Formula, Symmetry, Method, Remark, E_f [eV/atom], expt.
Mo2S2SeTe, Pm, rVV10, -, -0.66, -
tetragonal dizirconium silicide, "I4/mmm, no. 139", LDA, doubtful: it includes the strain energy of another functional's geometry, -0.75, Zr2Si (I4/mcm): formation enthalpy -210 kJ/mol (298 K)
monoclinic Ba2Ru3O10, "C2/m, no. 12", SevenNet-0 (machine-learned potential), -, -1.51, -
orthorhombic HfZrCu3, "Cmcm, no. 63", PET-MAD-S 1.6 (machine-learned potential), -, -0.14, -
tetragonal In5CP4, "I4/m, no. 87", r2SCAN, -, 0.25, -
SrPbCuO3, C2/c, PBEsol, -, -1.52, -
HfFeB4, Cmmm, LDA, doubtful: it includes the strain energy of another functional's geometry, -0.75, -
orthorhombic ordered Zn0.5Mg0.5S0.75Se0.25, "Pmm2, no. 25", PBEsol, -, -1.05, -